When the point defect Fᵢ⁰ in RbGeSbBr₆ (P312, No. 149) (27-atom simulation cell) is calculated with r2SCAN, the largest spin moment on one atom is 0.146 μB.
We ran r2SCAN on a (11-20)-oriented TlNiGaF₆ surface (P312, No. 149) (d_slab = 10.4 Å) and found that its largest spin moment on one atom is 1.756 μB.
When Zn8In8PO19 (R3m) is calculated with mBEEF, the largest spin moment on one atom is 0.295 μB.
We ran r²SCAN+rVV10 on LiOsCl₆ (C2/m, No. 12) and found that its largest spin moment on one atom is 1.746 μB.
We ran r2SCAN on Cr3AgO8 (P-1) and found that its largest spin moment on one atom is 2.405 μB.
When the point defect V_In⁰ (site 7 of 7) in In₇P₂Sb₅ (Cm, No. 8) (42-atom simulation cell) is calculated with r2SCAN, the largest spin moment on one atom is 0.534 μB.
We ran MS1 on the (001) surface of ZnVO3 (P-1) (15.0 Å film) and found that its largest spin moment on one atom is 1.006 μB.
When Sc₃RuCo₂Sn₃ (P-62m, No. 189) is calculated with vdW-DF2 (remark: doubtful), the largest spin moment on one atom is 0.322 μB.